Simulation summary

zinc-blende aluminum antimonide, barium substituting for aluminum
functional: hybrid DFT (HSE06)
minimum Ba–Sb interatomic distance in charge state +1: 3.20 Å
Ba off-site displacement, q = +1: 1.39 Å
minimum Ba–Sb interatomic distance in charge state 0: 3.18 Å
Ba off-site displacement, q = 0: 1.30 Å
minimum Ba–Sb interatomic distance in charge state -1: 3.13 Å
Ba off-site displacement, q = -1: 1.23 Å